the gas-phase dissociative electron attachment e⁻ + Hf(SH)3 → Hf(SH)2⁻ + SH by CCSD(T)//ωB97X-D3(BJ) (remark: not checked against measurements) → thermochemical threshold at 0 K 2.62 eV
gas-phase reaction Hf(NMe2)4 → HfH(NMe2)3 + MeN=CH2 by PBE0-D3(BJ) (remark: not checked against measurements; the saddle lies below the separated products) → enthalpy of activation at 298 K (one step) 180.9 kJ mol⁻¹, activation entropy ΔS‡ at T = 298 K and p = 1 bar for a single step -18 J/(mol K)
SiC (F-43m), recoiling C atom, bonded to 4 Si, 184-atom cell at 0 K, kicked about 3° off [111], 68° from pointing at a bonded neighbour, on a line that passes 1.6 Å from the Si atom 3.2 Å ahead, one trajectory after a recoil of 20.6 eV by r²SCAN molecular dynamics → time to peak potential energy 53.8 fs, displacement of the primary knock-on atom from its lattice site at maximum potential energy 4.07 angstrom, minimum C–C distance reached in the cell 1.25 angstrom, d_min(C–Si) reached in the cell 1.60 angstrom, minimum Si–Si distance reached in the cell 2.21 angstrom
decomposition of surface-bound MoO(C6H6) to surface-bound Mo(C6H6) and oxygen adatom on Mo(110) by rev-vdW-DF2 (remark: this method missed its lab check; the saddle has no imaginary mode on a rigid slab; the barrier may be too low, as DFT didn't follow the whole path) → forward activation barrier from the adsorbed reactant 0.86 eV